monoclinic Sc(C₂H₃O₃N₂)(OH)F in Cc; HSE06; theoretical E_g (direct) 6.20 eV; ρ 2.17 g/cm³; decomposition energy (negative if stable) 48 meV atom⁻¹
tetragonal Mn₄FeAs₄ in I4/m; r²SCAN; compression modulus 54 GPa